Simulation summary

Formula & Symmetry & Case & Functional & Remark & log10 of the chlorine solubility (atoms per host atom) at 100 °C & log10 of the chlorine solubility (atoms per host atom) at 400 °C & log10 of the chlorine solubility (atoms per host atom) at 800 °C \\
\hline
tungsten silicide & No. 139 & $\mathrm{Cl_{i}}$, p(HCl) = p(H$_2$) = 1 bar, assuming no compound formation & RPBE on rescaled r2SCAN geometries & not checked against measurements & -133.5 & -76.4 & -49.8 \\
zirconium disilicide & No. 63 & $\mathrm{Cl_{i}}$, Cl pushes one Si aside and takes its lattice position, Cl$_2$ atmosphere at 1 bar, barring compound formation & DFT (r2SCAN) & not checked against measurements & -56.3 & -33.1 & -22.2 \\